| Formula | Space group | System | Method | Remark | Result |
|---|---|---|---|---|---|
| Al2O3/As-terminated In0.5Ga0.5As(001) | - | As atom (bonded to 1 O at 2.00 Å, 1 Ga at 2.51 Å and 1 In at 2.70 Å; bonded to the added O; 1.1 Å into the In0.5Ga0.5As from the interface) at an As dangling bond (backed by one Al, one Ga and one In) with added OH (charge 0; 0.6 Å into the In0.5Ga0.5As from the interface) in a stack | HSE06 ΔSCF | atoms' shifts narrowly missed their lab check; one small model of the interface; the alloy is an ordered stand-in | ΔEB(As 3d) with respect to the mean EB inside the In0.5Ga0.5As without the defect 1.20 eV |
| 5-atom niobium cluster on the bare (001) face of β-Mo2N | - | adsorbed without reacting with the surface | r2SCAN+rVV10 | this method missed its lab check; the slab's magnetism may be an artefact | energy change on going from the flat-lying to the heaped or upright form -0.18 eV |
| ordered Hf0.5Zr0.5O2 | Pc, #7 | Y_Hf-Y_Zr pair, polar orthorhombic phase, Hf and Zr in alternate (001) planes, charge -1, spin 1/2, about C1 symmetry, nucleus: Hf with 7 O at 2.05 to 2.21 Å, 2.16 Å from the atom with the most spin | DD-PBE0 on HSE06 geometries | this charge is never the stable one | N↑ − N↓ in the atom's Voronoi cell -0.017 electrons |
| ZrSiO4 | I41/amd | K on Si's site | r2SCAN with HSE06 band edges | the host's gap may be too narrow; the carriers probably lie mostly on the host's atoms | transition level ε(2+/+) measured from the VBM 1.63 eV; transition level ε(2+/+) measured down from the CBM 4.82 eV; transition level ε(+/0) measured from the VBM 2.21 eV; transition level ε(+/0) measured down from the CBM 4.23 eV; transition level ε(0/−) measured from the VBM 2.48 eV; transition level ε(0/−) measured down from the CBM 3.97 eV |
| hydroxylated α-Al2O3(0001) surface with 15.3 bridging OH groups per nm² | - | band of the Al-O stretch of OH bonded to two Al (one mode per cell) at the reacting site after the step O-H* + SiMe2(NMe2)2 → O-SiMe2(NMe2)* + HNMe2, slab model with a cell area of 1.4 nm² | r2SCAN+rVV10 | such values missed their lab check in r2SCAN+rVV10; the product may have lower forms; less sure, as it couples to atoms that were held | harmonic frequency 660 cm⁻¹ |
| AlN(0001), with NH2 on three in four of the top Al atoms and NH3 on the rest | - | C atom (in CO2; bonded to 2 O, and to N of the surface) of reacted CO2 (turned into CH2NO2 (with NH2 from the slab, on Al)), coverage 1.00 per nm² | r2SCAN on r2SCAN+rVV10 geometries | the slab has an unscreened polarization field; other products may be lower; less sure, as electrons probably drifted into a level that the hole pulls down | Bader charge of C with the core hole (hole charge included) 0.77 e; increase in the adsorbate's Bader electron population with the core hole (an overestimate of the charge transfer) 0.98 |
| rutile GeO2 | P42/mnm | interstitial H, charge +1, no free-carrier scattering, averaged over directions | r2SCAN + T-matrix and Boltzmann transport | this method missed its lab check on dopants that give free carriers; the defect's scattering is probably a little low | κ_lat(300 K) at a defect concentration of 1×10¹⁷ cm⁻³ 53.5 W m-1 K-1; κL at room temperature with 1 × 10¹⁸ defects/cm³ 53.5 W m-1 K-1; phonon thermal conductivity at room temperature and a defect density of 1 × 10¹⁹ cm⁻³ 53.0 W m-1 K-1; lattice thermal conductivity at room temperature for a defect concentration of 1 × 10²⁰ cm⁻³ 49.1 W m-1 K-1; lattice thermal conductivity at room temperature for a defect concentration of 1 × 10²¹ cm⁻³ 32.7 W m-1 K-1 |
| (001)-oriented monoclinic HfO2 on amorphous SiO2 | - | O atom (bonded to 1 Si at 1.80 Å and 2 Hf at 2.03 to 2.12 Å; 3.4 Å from the defect's centre; at the interface) at an O vacancy (charge -2; 3.4 Å into the monoclinic HfO2 from the interface) in a stack | HSE06 ΔSCF | atoms' shifts narrowly missed their lab check; one small model of the interface | O 1s core-level shift relative to the mean binding energy inside the defect-free monoclinic HfO2 -0.82 eV |
| Ta diffusion along the Σ11 [1-10] symmetric tilt boundary with a (113) boundary plane in fcc Rh | - | - | r2SCAN meta-GGA | this method missed its lab check | substitutional Ta energy relative to the most stable Ta site there 0.00 eV; E(Ta_Rh + V_Rh pair) − E(most stable Ta state there) 1.43 eV |
| low quartz (silica) | - | Al_Si-Ga_Si pair, charge -1, spin 1/2, about C1 symmetry, nucleus: O with 1 Si at 1.58 Å and 1 Al at 1.71 Å, 2.71 Å from the atom with the most spin | HSE06 hybrid DFT | - | ¹⁷O A-tensor eigenvalue of smallest magnitude -2.04 MHz; intermediate-magnitude principal value of the ¹⁷O hyperfine tensor -2.26 MHz; oxygen-17 hyperfine interaction tensor eigenvalue farthest from zero -21.4 MHz; core contribution to the ¹⁷O Fermi contact term 5.06 MHz |
| amorphous indium-gallium oxide (2:1 In:Ga) | - | In atom (bonded to 6 O at 2.04 to 2.25 Å), pristine, quenched model 5 | LAK on r2SCAN geometries | such values missed their lab check, which had only other elements; a learned potential made the glass | indium-115 quadrupolar coupling C_Q 199 MHz |
| gas-phase addition of BCl3 to CrO2Cl2 to form CrO(BCl2O)Cl3 | - | - | ωB97M-V//ωB97X-D3(BJ) | - | Eckart tunneling correction factor for the highest transition state at 100 °C 1; Eckart tunneling correction factor for the highest transition state at 200 °C 1; Eckart tunneling correction factor for the highest transition state at 300 °C 1; Eckart tunneling correction factor for the highest transition state at 400 °C 1 |